DFT results

When a Li–Fe defect pair (LiGa–FeGa) in wurtzite gallium mononitride (charge 0, spin 5/2, about C1 symmetry, nucleus: Li with 4 N at 1.93 to 2.30 Å, part of the defect, 3.17 Å from the atom with the most spin) is calculated with HSE06 (remark: the ground state is unsure; may be spin-contaminated; the sign means little, as η is near 1), the quadrupole coupling eQVzz/h of ⁷Li is 0.31 MHz and the field-gradient asymmetry η is 0.96.
When amorphous GeSe with one added Ir atom (charge 0, mean over cells' lowest sites) is calculated with DD-PBE0 on r2SCAN geometries (remark: not checked against measurements; a learned potential made the glass; charge or spin leaves the guest in some cells; an electronic state is unsure), the solution energy (against a free Ir atom) is -7.54 eV.
We ran r2SCAN on HSE06 geometries on Mg on Si's site next to Mg on Si's site in 4H-SiC (space group P63mc) (4H polytype, charge +1, spin 5/2, on the hexagonal site of Si and the quasi-cubic site of Si, about Cs symmetry, nucleus: C with 3 Si at 1.84 to 1.86 Å and 1 Mg at 2.11 Å, 3.46 Å from the atom with the most spin, mean of 2 alike) and found that its net spin on the atom (in its Voronoi cell) is 0.430 electrons.
When an intermediate of the gas-phase protolysis Co(EtCp)2 + HI → Co(EtCp)I + EtCpH (doublet, whose only reacting bonds are the old Co-C and the new H-C; EtCpH: 1-ethylcyclopentadiene) is calculated with r2SCAN-D4//ωB97X-D3(BJ) (remark: not checked against measurements), the enthalpy at 298 K relative to the separated reactants is 11.5 kJ/mol.
We ran r2SCAN+rVV10//rev-vdW-DF2 on AlCl2* + CuI* → AlCl2I* + Cu* over Al/Cu-terminated η2-CuAl(001), axes labelled so that b < c < a (remark: the same calculation in rev-vdW-DF2 missed its lab check; the saddle is only one stage's, and another may be higher; DFT didn't follow the whole path) and found that its activation barrier from the separately adsorbed reactants is 0.50 eV.
We ran r2SCAN on an O atom (bonded to 1 In and 2 Ga; to 2 Ga without the defect; 3.34 Å from the defect) at interstitial H (charge -1; as a hydroxyl; nearest metals Ga at 2.4 Å, In at 2.6 Å, Ga at 2.6 Å, Ga at 2.9 Å and In at 3.2 Å) in amorphous In-Ga-O with In:Ga = 1:5 (remark: not checked against measurements; a learned potential made the glass; metals trap two of the electrons, and in HSE06 such forms are almost never as stable as charge +1; includes a lasting rearrangement of the glass; without the cell's charged background, about 0.2 eV higher per unit of positive charge; with the core hole its sign may differ) and found that its initial-state O 1s binding-energy shift (relative to its element's mean in the defect-free film) is -1.01 eV and its initial-state O 1s binding-energy shift (relative to the same atom without the defect) is 0.02 eV.
We ran HSE06 ΔSCF on r2SCAN+rVV10 geometries on a surface Hf atom (bonded to 4 O and 2 F, and to Cl of the adsorbate; 0.9 Å below the adsorbate-free surface's top heavy atom) beside reacted HCl (split into Cl (on Hf) and H (on O)) on fluorine-terminated m-HfO2(001) with a bridging F density of 7.6 nm⁻² (coverage 0.95 per nm²) (remark: its lab check passed, but had no case like this; one of several forms of this termination; the surface is metastable, as it has a lower form; other products may be lower; less sure for a transition metal in a compound) and found that its core-level Hf 4f7/2 binding-energy shift (relative to the substrate's own line) is 0.52 eV.
We ran harmonic transition-state theory on RPBE//rev-vdW-DF2 on the reaction AlH(dmap)* → Al(dmap)* + H* on Al/Cu-terminated θ-CuAl2(101) (dmap: 1-dimethylamino-2-propoxide) and found that its log10 of the forward rate constant in s⁻¹ (200 °C) is 8.1, its log10 of the forward rate constant in s⁻¹ (300 °C) is 8.9, its log10 of the forward rate constant in s⁻¹ (400 °C) is 9.5 and its log10 of the backward rate constant in s⁻¹ (300 °C, per site at unit coverages) is 7.9.
We ran PBEsol at r2SCAN's lattice on N on O's site next to Sc on Hf's site in HfZrO4 (space group Pc) (polar orthorhombic phase, Hf and Zr in alternate (001) planes, charge +2, at a 3-fold site of O, C1 symmetry) and found that its mean distance from N to 2 O neighbours (for the defect's N) is 1.453 Å.
We ran PBEsol ΔSCF on r2SCAN geometries on Nb on Zr's site next to Sc on Zr's site in monoclinic ZrO2 (space group P21/c) (charge 0, atom: Nb with 7 O at 1.88 to 2.31 Å, part of the defect) (remark: such values missed their lab check, which had only other elements) and found that its core-level Nb 3d binding-energy shift (relative to Nb on Zr's site at charge +1) is -0.23 eV.
When P42/nmc Y:HfO2 (12.5% Y on the cation sublattice, 3.12% compensating V_O on the O sublattice, dopants filling adjacent (010) cation planes in sequence, indexed in the polar-phase cell) (stress-free, Hf28Y4O62 cell) is calculated with PBEsol (remark: the same calculation in r2SCAN+rVV10 missed its lab check; the tetragonal cell is distorted, and is tetragonal only on average), the mean static permittivity (at fixed strain) is 27.2, the lowest principal static permittivity (at fixed strain) is 23.6, the middle principal static permittivity (at fixed strain) is 27.1 and the highest principal static permittivity (at fixed strain) is 31.1.
We ran HSE06 on an O atom (bonded to 1 H at 0.98 Å and 2 Hf at 2.22 to 2.32 Å; bonded to the added H; 5.7 Å into the amorphous HfO2 from the interface) at interstitial H (charge +1; 5.6 Å into the amorphous HfO2 from the interface) in a stack of a-HfO2/a-In3GaZn2O8 stack (remark: one small model of the interface) and found that its intrinsic-atomic-orbital (IAO) charge of O (ground state) is -0.79 e.